Compound & Space group & System & Method & Remark & Result \\
\hline
Al$_3$Ni$_2$ & No. 164 & Al vacancy, 1-fold Wyckoff position with site symmetry -3m. & PBEsol + dilute-defect thermodynamics with r2SCAN vibrations & the same calculation in r2SCAN missed its lab check on diffusion in compounds & log10 of the equilibrium concentration per lattice site at 400 °C (stoichiometric crystal) -21.7; log10 of the equilibrium concentration per lattice site at 400 °C (0.2 at.% excess Al) -22.4; log10 of the equilibrium concentration per lattice site at 400 °C (0.2 at.% excess Ni) -20.8 \\
AlMo$_3$ & No. 223 & interstitial Mo, interstitial void site, not a split interstitial, lowest-energy configuration found & PBEsol + dilute-defect thermodynamics with r2SCAN vibrations & not checked against measurements & log10 of the equilibrium concentration per lattice site at 400 °C (stoichiometric crystal) -51.5; log10 of the equilibrium concentration per lattice site at 400 °C (0.2 at.% excess Al) -53.2; log10 of the equilibrium concentration per lattice site at 400 °C (0.2 at.% excess Mo) -49.9 \\